Simulation summary

IrPdBr6 (space group C2/m), 193Ir Mössbauer spectrum by r2SCAN+rVV10 → Ir quadrupole splitting 1.14 mm/s, electric field gradient V_zz at Ir 6.41 ×10²¹ V/m², Ir-site field-gradient asymmetry parameter 0.98
Zr2Pd3Au2 (space group C2/m) by r2SCAN → abs(C_Q) for Au 74.3 MHz, highest ν_NQR(Au) 42.2 MHz
ordered Cd0.2Zn0.8S (space group P3m1) by r2SCAN + SOC → Seebeck coefficient at zero doping and 900 K with 1/τ(E) ∝ DOS(E) -1079 μV/K
SnGaZnSb3 (space group Imm2), p-type conduction by r2SCAN + SOC (remark: The undoped crystal's own electrons and holes change the coefficient by 10 μV/K or more up to 10¹⁹ per cm³ at 300 K, up to 10²⁰ at 600 K and up to 10²⁰ at 900 K, and the second set's often at heavier doping and lower temperature too. Those values, of which some even have their sign reversed, hang on the gap, and on giving electrons and holes the same relaxation time. r2SCAN can close a real gap) → thermoelectric power at 900 K and a carrier density of 1e+21 cm⁻³ 81 μV/K
Y3Ni7Rh2 (space group R-3m) by r2SCAN + SOC → orbital moment μ_L of Rh for spins parallel to the a axis 0.044 Bohr magnetons
Al2Ir2FeTi2Mg (space group P-4m2) by r2SCAN + SOC → orbital moment of Fe for c-axis magnetisation 0.065 Bohr magnetons, orbital moment μ_L of Fe for spins parallel to the a axis 0.061 Bohr magnetons
Al2Ca5N4 (space group Cmce) by r2SCAN → Ca-3d N(E_F) per eV per Ca atom 0.074, Al-3p N(E_F) per eV per Al atom 0.12, N-2p N(E_F) per eV per N atom 0.068
MnRbAsCl6 (space group P312) by r2SCAN + SOC → orbital magnetic moment of manganese with spins along [−0.03 0 1] 0.005 Bohr magnetons, orbital magnetic moment of manganese with spins along [1 0 0.02] 0.005 Bohr magnetons
AuMnLa2C (space group P4/mmm), 197Au Mössbauer spectrum by r2SCAN → Au quadrupole splitting 0.74 mm/s, electric field gradient V_zz at Au 7.02 ×10²¹ V/m², Au-site field-gradient asymmetry parameter 0.00
Mo3Te2S4 (space group P3m1), p-type conduction by HSE06 + SOC → (PF/τ)_max (300 K) 0.32 ×10¹⁰ W/(m K² s), (PF/τ)_max (600 K) 0.70 ×10¹⁰ W/(m K² s), (PF/τ)_max (900 K) 0.64 ×10¹⁰ W/(m K² s)
Mn2VTi3 (space group P4/mmm) by r2SCAN → density of states at the Fermi energy 1.05 per eV per atom
IrTaTi4 (space group C2/m), 193Ir Mössbauer spectrum by r2SCAN → Ir quadrupole splitting 1.10 mm/s, electric field gradient V_zz at Ir 6.78 ×10²¹ V/m², Ir-site field-gradient asymmetry parameter 0.58
MnMo3Nb4 (space group P4/mmm) by r2SCAN (remark: With all its spins parallel, the crystal lies 31 meV per spin above this order in r2SCAN, which is far more than in the model. So its spins don't follow the model, and none of these values can be relied on) → mean spins by Hirshfeld partitioning (Mn) 2.55 μB
Cu2NiMn (space group I-4m2) by r2SCAN + SOC → magnetocrystalline anisotropy energy per unit volume 0.094 MJ/m³, magnetocrystalline anisotropy energy 0.014 meV per magnetic atom, magnetic anisotropy field H_K 0.22 T, magnetic hardness parameter √(K/(μ₀M_s²)) 0.32, theoretical (BH)_max 150 kJ/m³
Au5MgSr12 (space group Immm) by r2SCAN → electric field gradient V_zz at Mg -0.35 ×10²¹ V/m², Mg-site field-gradient asymmetry parameter 0.79, abs(C_Q) for Mg 1.68 MHz, highest ν_NQR(Mg) 0.460 MHz
Ir5Sc3Si2 (space group P4/mbm) by r2SCAN → Si-site field-gradient asymmetry parameter 0.44
Ga2GeO5 (space group Cmcm), Fe dopant on a Ga site (Fe_Ga), in the growth that favours it most by r2SCAN with HSE06 band edges (remark: further charges may be stable) → E_form (E_F at midgap) 0.15 eV
tetrabasic lead sulfate (Pb5O4(SO4)), Mn dopant on a Pb site (Mn_Pb), site 4e at 0.38 0.06 0.62 by r2SCAN with HSE06 band edges (remark: further charges may be stable) → transition level ε(1+/0) measured from the VBM 1.23 eV, transition level ε(1+/0) measured down from the CBM 2.21 eV
Cu2EuSrS2F2 (space group P4mm) by r2SCAN+U → Curie temperature 1.7 K, mean-field ordering temperature 2.7 K, asymptotic Curie temperature 2.7 K, width of the magnon spectrum 0.28 meV, spin-wave exchange stiffness D 0.50 meV Å², exchange constant A 0.01 pJ/m
Wadsley–Roth Nb9O25P (space group I-4), Mo dopant on a Nb site (Mo_Nb), site 8g at 0.11 0.22 -0.01, in the growth that favours it most by r2SCAN with HSE06 band edges (remark: further charges may be stable; By its imaginary polar vibration the perfect crystal would distort at 0 K, and these numbers are for the undistorted form) → E_form (E_F at midgap) -0.83 eV
MgRu2Sn (space group Fm-3m) by r2SCAN → Curie temperature 53 K, mean-field ordering temperature 69 K, asymptotic Curie temperature 69 K
monoclinic zirconia (space group P21/c), Gd dopant on a Zr site (Gd_Zr) by r2SCAN with HSE06 band edges → unpaired electron count excluding 4f shells at charge 0 1, unpaired electron count excluding 4f shells at charge -1 0.00
Bi2AuAgBa (space group P21/m), 197Au Mössbauer spectrum by r2SCAN+rVV10 → Au quadrupole splitting 0.82 mm/s, electric field gradient V_zz at Au 7.66 ×10²¹ V/m², Au-site field-gradient asymmetry parameter 0.14
Ge2TeSe (space group R-3m) by HSE06 + SOC → S_a (undoped, 300 K) 320 μV/K, S_a (undoped, 600 K) 148 μV/K, S_a (undoped, 900 K) 62 μV/K, undoped c-axis Seebeck coefficient at room temperature 480 μV/K, undoped c-axis Seebeck coefficient at 600 K 233 μV/K, undoped c-axis Seebeck coefficient at 900 K 126 μV/K
PtPdEu (space group Imma) by r2SCAN → electric field gradient V_zz at Pt -26.6 ×10²¹ V/m², Pt-site field-gradient asymmetry parameter 0.03
Pb3Au2Ca3 (space group P-62m) by r2SCAN → fraction of daylight transmitted by a 10-nm-thick film 41 %
AuRh8La3 (space group R-3m) by r2SCAN → electric field gradient V_zz at Au -35.7 ×10²¹ V/m², Au-site field-gradient asymmetry parameter 0.00, abs(C_Q) for Au 472 MHz, highest ν_NQR(Au) 236 MHz
C13H5Cl4N2S (space group P-1) by r2SCAN+rVV10 → net magnetization 0.00 μB per atom
wurtzite-stannite copper zinc silicon selenide, neutral Si vacancy (V_Si), Si-rich by r2SCAN (remark: ends as Cu on Si's site beside a vacancy of Cu) → E_form 1.61 eV
ζ-niobium pentoxide, O vacancy (V_O), site 8f at 0.11 0.45 0.97 by r2SCAN with HSE06 band edges (remark: further charges may be stable) → transition level ε(2+/1+) measured down from the CBM 0.57 eV
ordered Mg0.5Zn0.5S (space group P-4m2), interstitial S (S_i) by r2SCAN with HSE06 band edges → transition level ε(0/2-) measured down from the CBM 0.73 eV
AuRh2CoSc4 (space group R-3m), 197Au Mössbauer spectrum by r2SCAN → Au quadrupole splitting -0.16 mm/s, electric field gradient V_zz at Au -1.50 ×10²¹ V/m², Au-site field-gradient asymmetry parameter 0.00